Compound & Space group & System & Method & D(E) averaged from about 0.4 eV below to about 0.4 eV above E$_{F}$ [states/eV per atom] \\
\hline
orthorhombic Cu$_{4}$Ge$_{4}$Sc$_{3}$ & Immm, orthorhombic & Li-for-Cu substitution, 25% Li-doped & HSE06 & 0.187 \\
La7Zr & Fm-3m & Ca substituting for La (next to 12 La), 1 in 28 & GGA-PBEsol & 1.493 \\
orthorhombic Ge$_{8}$NbTi$_{3}$ & C222, orthorhombic & neutral Ge-on-Ti antisite defect (site 1 of 2), supercell size: 24 atoms & HSE06 & 0.295 \\
HfPdZn4 & P6/mmm & Cd substituting for Zn, 1 in 24 & HISS & 0.243 \\
rhombohedral CoGe$_{4}$Pt & R-3m, rhombohedral & Ga-for-Pt substitution, 1-in-4 replacement & r2SCAN+rVV10 & 0.343 \\
monoclinic Pt$_{2}$SSe$_{2}$Te & Cm, monoclinic & I-for-S substitution (site 1 of 2), 1-in-6 replacement & r2SCAN+D3(BJ) & 0.261 \\
trigonal Te$_{6}$Zr$_{5}$ & P-3m1, trigonal & K-for-Zr substitution (site 1 of 4), 1-in-15 replacement & GAM & 0.696 \\
PtNi2Cu3 & Cm & - & r²SCAN & 1.071 \\